Simulation summary

| compound | space group | system | method | result |
|---|---|---|---|---|
| HfZr2Sb4 | I-42d | - | HSE06 | theoretical band gap 0.00 eV |
| rhombohedral GaF3 | - | temperature: 300 | HSE06 | lattice thermal conductivity in its best direction at 300 K by the Boltzmann equation in HSE06 10.05 W/(m K); mean lattice thermal conductivity with one isotope of each element at 300 K by the Boltzmann equation in HSE06 8.13 W/(m K); share of the heat-carrying phonons' scattering that is by four-phonon collisions at 300 K by the Boltzmann equation in HSE06 9.4 %; free path beyond which half of the heat is carried at 300 K by the Boltzmann equation in HSE06 14.8 nm; lattice thermal conductivity along a at 300 K by the Boltzmann equation in HSE06 7.14 W/(m K); lattice thermal conductivity along b at 300 K by the Boltzmann equation in HSE06 7.14 W/(m K) |
| Ca2Er3Te6 | C2/m | (131) surface | r2SCAN+rVV10 | surface energy 0.52 J/m² |
| InTe-II | - | - | r2SCAN | least plasma energy over polarisations 6.59 eV; ratio of the second-greatest to the greatest of the three principal plasma energies 1; share of sunlight that a flat surface absorbs 39 %; transmittance of daylight through a film 10 nm thick 25 %; plasmonic quality −ε1/ε2 at 532 nm 0.00; reflectance at 532 nm 52 % |
| ScCrO3 | Pnma | - | r2SCAN+U | density 4.83 g/cm³; energy above competing phases 23 meV/atom |
| Ti4GeC3 | P63/mmc | - | r2SCAN | magnetic moment 0.00 μB per atom |
| AgTaWO6 | Pna21 | - | HSE06 | volume 15.4 Å³ per atom |
| NaFeSnO4 | Pmc21 | - | r2SCAN+U | volume 11.3 Å³ per atom |